Computed values

Crystal & Symmetry & Case & Functional & Strain energy Es [meV per atom] & Axial stress under uniaxial loading (tensile positive) [GPa] \\
\hline
Ba3HfTi2O9 & Amm2 & -1.2% uniaxial strain along [001] & DFT-r2SCAN & 1.445 & -2.565 \\